DFT results

[r2SCAN+SOC] Zn2ZrSc(110) surface (No. 123), slab thickness = 11.5 Å: electronic density of states near the Fermi level (within about 0.2 eV) = 0.759 states/eV per atom
[r2SCAN] Rh6IrFe2(001) surface (No. 12), slab thickness = 19.3 Å: electronic density of states near the Fermi level (within about 0.2 eV) = 1.171 states/eV per atom, degree of spin polarisation around EF = 13.89 %, maximum local spin moment = 3.420 μ_B
[PBEsol] ZnCo2Y2 (No. 127), neutral cobalt vacancy, 30-atom simulation cell: electronic density of states near the Fermi level (within about 0.4 eV) = 0.904 states/eV per atom, degree of spin polarisation around EF = -1.94 %, maximum local spin moment = 0.428 μ_B
[HSE06] Au2Ca4Ge(10-11) surface (No. 166), slab thickness = 4.3 Å: vacuum work function = 2.50 eV
[LDA] AgBSe2, neutral selenium vacancy (4-fold site) in a sheet, supercell size: 32 atoms, reference: pure elements (remark: doubtful: it includes the strain energy of another functional's geometry): formation enthalpy = 2.09 eV
[SOGGA] Sc3TiFe8 (R3m), neutral Sc vacancy (next to 12 Fe, 1 Sc and 3 Ti), 36-atom cell (remark: doubtful): electronic density of states near the Fermi level (within about 0.4 eV) = 0.917 states/eV per atom, degree of spin polarisation around EF = -4.98 %, total spin moment per cell = 34.66 μ_B, maximum local spin moment = 1.878 μ_B
[r2SCAN] Pd7GaAs2Te2 (I4/mmm), I substituting for Te, 1 in 4 (remark: doubtful): energy of substitution = 0.38 eV
[r2SCAN] Sr2SnO4 (P42/ncm), Na substituting for Sn, 1 in 4: unit-cell parameter a = 5.831 angstrom, lattice parameter c = 12.54 angstrom, avg. dopant–NN distance (6 neighbors) = 2.212 angstrom, lattice volume change on a per-atom basis = 2.321 %
[PBEsol] Cu2Ru3TaTi4 (No. 160): ΔEf = -0.39 eV per atom
[optB88-vdW] LiSeAsS(010) surface (No. 8), slab thickness = 5.3 Å: E_vac − E_CBM = 4.03 eV
[HSE12s] MnPSe4 (C2/m): calculated band-gap energy = 0.00 eV
[r2SCAN] AgCu2Al5 (Cm), neutral Cu vacancy (next to 2 Ag, 5 Al and 5 Cu), 24-atom cell: average outward breathing displacement of the defect's nearest neighbours = -0.019 angstrom, largest displacement magnitude among host-lattice atoms = 0.111 angstrom
[PBEsol] Pt3Mg5 (No. 2), neutral magnesium vacancy (site 3 of 3), 32-atom simulation cell: electronic density of states near the Fermi level (within about 0.4 eV) = 0.338 states/eV per atom
[vdW-DF2] NpCs2Br6 (No. 225), sulfur substituting for bromine, sublattice concentration 1/24 (remark: not the ground state): total spin moment per cell = 11 μ_B, maximum local spin moment = 3.191 μ_B
[r2SCAN] NiPdSrSb2 (No. 129), neutral nickel on the palladium site, 30-atom simulation cell: average outward breathing displacement of the defect's nearest neighbours = -0.096 angstrom, largest displacement magnitude among host-lattice atoms = 0.251 angstrom
[HSE06] HfSiO4 (No. 141), rhodium substituting for hafnium, sublattice concentration 1/8: unit-cell parameter a = 6.550 angstrom, lattice parameter c = 6.016 angstrom, lattice volume change on a per-atom basis = -0.311 %
[HSE06] InRu3Sc2 (No. 65), neutral indium on the scandium site, supercell size: 24 atoms, reference: pure elements (remark: doubtful: it includes the strain energy of another functional's geometry): formation enthalpy = 1.27 eV
[mBEEF] CrNbN(110) surface (No. 129), slab thickness = 4.2 Å: electronic density of states near the Fermi level (within about 0.2 eV) = 0.532 states/eV per atom
[PBEsol] Al6InP4As3 (No. 160), neutral phosphorus vacancy (site 1 of 4), 42-atom simulation cell (remark: doubtful: it relaxed to a cell whose proportions differ from the given one's by over 8%): calculated largest Eg near the Fermi energy = 0.302 eV, calculated E_LUMO − E_HOMO = 0.000 eV
[PBEsol] Al2GaIn5As8 (No. 6), neutral aluminum vacancy (site 1 of 2), 32-atom simulation cell (remark: doubtful: the moment doesn't fit the electron count, so bands are partly filled on this k-mesh): total spin moment per cell = 0.517 μ_B, maximum local spin moment = 0.106 μ_B
[r2SCAN] MgCdHg2Se4 (I-42m), Zn substituting for Cd, 1 in 4: unit-cell parameter a = 6.098 angstrom, lattice parameter c = 12.09 angstrom, avg. dopant–NN distance (4 neighbors) = 2.481 angstrom, lattice volume change on a per-atom basis = -1.460 %
[HSE06] Ag3NO3Se (No. 161), germanium substituting for selenium, sublattice concentration 1/4 (remark: doubtful: it includes the strain energy of another functional's geometry): energy of substitution = -0.39 eV
[HSEsol+SOC] NaBGeO4(100) surface (No. 82), slab thickness = 12.1 Å: calculated Eg^dir = 3.933 eV
[SevenNet-l3i5 (machine-learned potential)] NiTaSi(10-10) surface (No. 189), slab thickness = 21.2 Å: surface energy = 2.51 J m-2
[PBEsol] Co3Cu5 (R-3m) (remark: without LO-TO splitting): ω_max(Γ) = 283 cm^-1
[PET-OMat-S (machine-learned potential)] HgPb3Te4 (Pm-3m): arithmetic mean of the Voigt and Reuss shear moduli = 16.89 GPa, Young's modulus (Voigt–Reuss–Hill average) = 44.17 GPa, maximum phonon frequency at Γ (simulation cell) = 72.35 cm^-1, Poisson's ratio (Hill) = 0.307, polycrystalline P-wave velocity = 2.732 km/s, polycrystalline transverse sound velocity = 1.441 km/s
[PET-OMat-S (machine-learned potential)] ZnAg2Sr(11-20) surface (No. 166), slab thickness = 4.5 Å: surface energy = 0.59 J m-2
[PBEsol] Mg2Cd3S5 (R-3m), In substituting for Cd (site 2 of 2), 1 in 9: energy of substitution = 0.24 eV
[HSE06] ZnBaCO3F2 (No. 176), boron substituting for carbon, doped with 25% boron: unit-cell parameter a = 4.888 angstrom, lattice parameter c = 9.938 angstrom, avg. dopant–NN distance (3 neighbors) = 1.345 angstrom, lattice volume change on a per-atom basis = 0.446 %
[r2SCAN+rVV10] MgPSe3 (No. 148), two-dimensional crystal, 2 monolayers: E_vac − E_CBM = 3.76 eV
[HSE06] CuAg2(110) surface (No. 129), slab thickness = 8.0 Å: vacuum work function = 4.24 eV
[HSE06] Ga4Al4PAs7 (R3), neutral As vacancy (site 1 of 3), 32-atom cell: calculated largest Eg near the Fermi energy = 0.344 eV, calculated E_LUMO − E_HOMO = 0.000 eV